ordered Mg0.2Hg0.8S0.2Te0.8 in #44, -2% [001] uniaxial strain by HISS => calculated E_gap 0.68 eV
Ti6ZnTe2 in P-62m by HSE06 hybrid DFT => calculated E_gap 0.00 eV